Simulation summary

Formula & Space group & Case & Theory & Remark & Result \\
\hline
amorphous In-Ga-Zn oxide (In:Ga:Zn = 1:2:1) & - & In atom (bonded to 6 O at 2.07 to 2.38 Å), defect-free, quenched sample 6 & LAK on r2SCAN geometries & such values missed their lab check, which had only other elements; a learned potential made the glass & quadrupole coupling C_Q of ¹¹⁵In -215 MHz \\
diamond-cubic Ge & - & interstitial O atom adjacent to substitutional N, spin magnetic moments of 0 and 1 μB in charge states +1 and 0, respectively & HSE & such values missed their lab check & relaxation energy (charge +1, from the geometry of charge 0) 0.43 eV; Huang Rhys factor (charge +1, from the geometry of charge 0) 21; effective phonon energy (charge +1, along the +1/0 configuration coordinate) 20 meV; relaxation energy (charge 0, from the geometry of charge +1) 0.18 eV; Huang Rhys factor (charge 0, from the geometry of charge +1) 16; effective phonon energy (charge 0, along the +1/0 configuration coordinate) 11 meV \\
non-crystalline Ga-Zn oxide of metal composition Ga:Zn = 1:1 & - & Zn atom (bonded to 4 O at 1.94 to 2.02 Å), quenched structure 8, no defects & LAK on r2SCAN geometries & such values missed their lab check; a learned potential made the glass & quadrupole coupling C_Q of ⁶⁷Zn -13.2 MHz \\
CH₂N adsorbed on Al/Cu-terminated η2-CuAl(001) (axes b < c < a) & - & - & rev-vdW-DF2 & this method missed its lab check & formation energy (against CH4(g), NH3(g) and H2(g)) 1.00 eV \\
an O vacancy with added H near the interface of amorphous HfO2 on amorphous SiO2 & - & 1.5 Å into the amorphous SiO2 from interface 1 & HISS & one site in one model; a metastable level in HSE06; the same calculation in HSE06 missed its lab check & transition level above valence band of amorphous HfO2 (+1/0) 5.44 eV \\
amorphous indium gallium zinc oxide with an atomic ratio of In:Ga:Zn = 1:4:1 & - & O atom (neighbours Ga at 1.78 Å (which has 4 O), Zn at 1.91 Å (5 O), Zn at 2.02 Å (5 O)), quenched structure 5, no defects, broadening of 1 eV, energy axis shifted so the ZnO peak matches experiment & r2SCAN with a full core hole & not checked against measurements; a learned potential made the glass & peak cross-section of the O K-edge absorption (1st of 4 peaks) 1.26 Mb; peak cross-section of the O K-edge absorption (2nd of 4 peaks) 0.56 Mb; peak cross-section of the O K-edge absorption (3rd of 4 peaks) 0.44 Mb; peak cross-section of the O K-edge absorption (4th of 4 peaks) 0.49 Mb \\
gaseous Ag(allyl) & - & name: (allyl)silver & binary-encounter-Bethe (BEB) theory on G0W0 levels//ωB97X-D3(BJ) & not checked against measurements & total electron-impact ionization cross section at 8 eV 0.139 Å²; total electron-impact ionization cross section at 10 eV 0.700 Å²; total electron-impact ionization cross section at 12 eV 1.42 Å²; total electron-impact ionization cross section at 15 eV 3.31 Å²; total electron-impact ionization cross section at 20 eV 6.51 Å²; total electron-impact ionization cross section at 30 eV 10.8 Å² \\
low-cristobalite SiO₂ (101) facet carrying trimethylsilyloxy groups at 2.4/nm² and OH at 2.4/nm² & - & surface C atom (bonded to 3 H, and to C of the adsorbate; 0.2 Å above the adsorbate-free surface's top heavy atom) beside reacted HCHO (turned into C2H5O (with CH3 from the slab, on Si)), adsorbate coverage of 0.61 per nm² & HSE06 ΔSCF on r2SCAN+rVV10 geometries & its lab check passed, but had no case like this; one of several forms of this termination; other products may be lower & core-level C 1s binding energy (from the vacuum level of the adsorbate-free surface, calibrated to one measured line) 290.04 eV \\
AlN(101̄0) (clean surface) & - & surface Al atom (bonded to 3 N, and to N of the adsorbate; 0.1 Å above the adsorbate-free surface's top heavy atom; Al-N 1.87 to 1.89 Å, Al-adsorbate N 1.87 Å; one of 2 alike) beside reacted Sn(NMe2)4 (split into C4H12N2Sn (on Al and N), C2H6N (on Al and N) and C2H6N (on Al)), adsorbate coverage of 0.59 per nm² & HSE06 ΔSCF on r2SCAN+rVV10 geometries & its lab check passed, but had no case like this; its calibration, in a metal, may not carry over; other products may be lower & core-level Al 2p3/2 binding energy (from the vacuum level of the adsorbate-free surface, calibrated to one measured line) 77.63 eV \\
Hf-N bond breaking by aqueous HCl etchant on surface-oxidized Hf nitride (surface cluster model Hf(OH)₃-NH₂) & - & pathway with the new ligand coordinating to the metal first, 3 additional explicit waters, preformed etchant complex at 1 mol/L & PBE0-D3(BJ)/SMD//B3LYP-D4 & this method missed its lab check; includes the metal's uptake of water; the metal may hold too few waters & Gibbs energy of the reactant complex relative to the separated reactants (25 °C) -145.5 kJ/mol; Gibbs energy of the first transition state relative to the separated reactants (Hf-Cl forms, 25 °C) -101.0 kJ/mol; Gibbs energy of the intermediate relative to the separated reactants (with the bond whole and a new group other than water on the metal, 25 °C) -141.6 kJ/mol; Gibbs energy of the second transition state relative to the separated reactants (Hf-N breaks and H transfer, 25 °C) -87.7 kJ/mol; Gibbs energy of the product complex relative to the separated reactants (25 °C) -139.5 kJ/mol \\
rhombohedral MoS₂ & - & substitutional Au on the Mo site & HSE & - & distance from the Au atom to its nearest neighbour, S (charge -2) 2.32 Å; displacement of the Au atom from the lattice site (charge -2) 0.62 Å \\
wurtzite GaN & - & Ga vacancy adjacent to substitutional S on the N site, μ_tot(q = +1) = 3 μB, μ_tot(q = 0) = 2 μB, q = 0 in a metastable atomic configuration & HISS & the spin is unsure; such values missed their lab check & relaxation energy (charge +1, from the geometry of charge 0) 0.69 eV; Huang Rhys factor (charge +1, from the geometry of charge 0) 16; effective phonon energy (charge +1, along the +1/0 configuration coordinate) 38 meV; relaxation energy (charge 0, from the geometry of charge +1) 0.71 eV; Huang Rhys factor (charge 0, from the geometry of charge +1) 16; effective phonon energy (charge 0, along the +1/0 configuration coordinate) 40 meV \\
clean Cu(111) & - & Cl atom (bonded to C, and to Cu of the surface) of intact adsorbed CH3Cl, adsorbate coverage of 1.14 per nm² & PBEsol ΔSCF on r2SCAN+rVV10 geometries & not checked against measurements & core-level Cl 2p3/2 binding-energy shift (relative to Cl bonded to C in gaseous CH3Cl, after adding the adsorbate-free surface's work function) -1.34 eV \\
m-WO₃(001) (clean) & - & reaction H2O → OH* + H* (dissociative adsorption), lateral cell area of 1.08 nm² & r2SCAN+rVV10 & not checked against measurements & adsorption energy before reaction (negative if bound) -1.24 eV; reaction energy (from the separated reactants to the product) -0.13 eV; reaction energy (from the separated reactants to the product, at the best site found) -0.36 eV \\
gas-phase protolysis InCp + CH3C(O)OH → In(CH3C(O)O) + CpH & - & - & ωB97M-V//ωB97X-D3(BJ) & this method missed its lab check on activation energies & activation enthalpy at 298 K (from separated reactants, singlet path) 53.4 kJ/mol \\
gaseous Pt(OH)(acac) & - & name: (acetylacetonato)(hydroxo)platinum & ωB97M-V//ωB97X-D3(BJ) & - & Pt 5d share of the orbital emptied by vertical ionization 52 %; O 2p share of the orbital emptied by vertical ionization 37 %; Pt 6s share of the orbital emptied by vertical ionization 7 %; root-mean-square radius of the orbital emptied by vertical ionization 1.6 Å \\
intermediate in the aqueous cleavage of the Si-H bond of SiF3-H by acid hydrolysis with H3O⁺ & - & 3 further explicit waters, etchant at 1 mol/L, associative path; at this point: adduct & B3LYP-D4/C-PCM & - & Si-H distance (bond to the leaving group) 1.474 Å \\
rhombohedral LaAlO3 & R-3c & vacancy of Al, net spin 2 μB at charge +1 and 1 μB at charge 0, in a metastable form at charge 0 & HISS & the same atoms are lower as another defect & mass-weighted displacement ΔQ between the charge states (+1/0) 4.00 amu^½ Å; largest displacement of an atom between the charge states (+1/0) 0.31 Å \\
the reaction Al(iPr-amd)(CH3)* → Al(CH3)* + iPr-amd* on Al-terminated Ni2Al3(10-11) & - & iPr-amd: N,N'-diisopropylacetamidinate & harmonic transition-state theory on rev-vdW-DF2 & this method missed its lab check on barriers; DFT didn't follow the whole path & log10 of the forward rate constant in s⁻¹ (200 °C) -1.1; log10 of the forward rate constant in s⁻¹ (300 °C) 1.3; log10 of the forward rate constant in s⁻¹ (400 °C) 3.0; log10 of the backward rate constant in s⁻¹ (300 °C, per site at unit coverages) -1.3 \\
ligand-exchange pathway from B(CH₂CH₃)₂(CH₃) + Zn(C₂H₅)₂ to B(CH₂CH₃)₃ + Zn(C₂H₅)(CH₃) in the gas phase & - & - & ωB97M-V//ωB97X-D3(BJ) & not checked against measurements & transition-state enthalpy at 298 K (relative to the separated reactants, singlet path, step 1 of 2) 13.9 kJ/mol \\
oxidation of the Si–C bond in low-k OSG (modeled as a Si(OSiH₃)(OH)₂-CH₃ cluster) by H₂SO₅ in water & - & microsolvated by 3 additional waters, 1 M etchant with its components preassociated, oxidation via a stepwise route & ωB97M-V/SMD//B3LYP-D4 & this method missed its lab check; the change with temperature is unreliable; probably too high, as this functional overestimates saddles with a long O-O bond & Gibbs energy barrier at 80 °C (largest rise from the reactants or any minimum reached first) 167.5 kJ/mol; log10 of the Eyring rate per bond in s⁻¹ (80 °C, 1 mol/L of preassociated etchant) -11.9; Gibbs energy barrier at 130 °C (largest rise from the reactants or any minimum reached first) 177.1 kJ/mol; log10 of the Eyring rate per bond in s⁻¹ (130 °C, 1 mol/L of preassociated etchant) -10.0 \\
3C-SiC & - & substitutional Mo on the Si site, spin magnetic moments of 0 and 1 μB in charge states +2 and +1, respectively & HSE & such barriers missed their lab check, and real ones can be far lower & Marcus capture barrier (electron capture at charge +2) 1.22 eV; classical capture barrier from the configuration-coordinate curves (hole capture at charge +1) 0.07 eV; Marcus capture barrier (hole capture at charge +1) 0.07 eV \\
amorphous Al₂O₃ on an amorphous InGaZn₄O₇ substrate & - & Zn atom (bonded to 3 O at 1.97 to 2.11 Å and 1 N at 2.05 Å; bonded to the added N; 0.4 Å into the amorphous InGaZn4O7 from the interface) at an O vacancy with 2 N in place of 2 O beside it (charge +3; spin moment 1 μB; 0.8 Å into the amorphous Al2O3 from the interface) in a stack & HSE06 ΔSCF & atoms' shifts narrowly missed their lab check; one small model of the interface; the mean of any spin-split line; includes a wider rearrangement of the stack; atoms move off their sites & core-level Zn 2p binding-energy shift (relative to the mean line inside the amorphous InGaZn4O7 without the defect) 1.09 eV \\
non-polar orthorhombic (Pbcn) HfO2 with Mg on 3.12% of the cation sites and Ta on 6.25% of the cation sites & - & stress-free, one quasi-random Hf29Ta2MgO64 cell & LDA & not checked against measurements & energy relative to the polar Pca21 phase 109.7 meV per formula unit \\